Formula  Space group  Method  Remark  Mixing energy relative to RbKNb2O6 and CsKNb2O6 in the P4/mmm structure [meV atom⁻¹]
CsRbK2Nb4O12  I4/mmm  r2SCAN+rVV10  doubtful: the cell and its end members may not have kept one structure  0.976